{"compound": "4H-silicon carbide", "space_group": "P6_3mc", "system": "substitutional oxygen impurity at the carbon site adjacent to a substitutional oxygen impurity at the carbon site, polytype 4H, defect charge 0, local symmetry C1", "method": "RPBE at r2SCAN's lattice", "⟨d(O–Si)⟩ (2 neighbors, defect O with the smaller minimum O–Si distance) [angstrom]": 1.708, "⟨d(O–Si)⟩ (2 neighbors, defect O with the larger minimum O–Si distance) [angstrom]": 1.813}
{"compound": "diamond cubic silicon", "space_group": "Fd-3m", "system": "arsenic at a substitutional site adjacent to an oxygen interstitial, q = +1, point group Cs", "method": "RPBE at r2SCAN's lattice", "⟨d(O–Si)⟩ (defect O, 2 neighbors, 64-site cell, 1 k-point) [angstrom]": 1.634}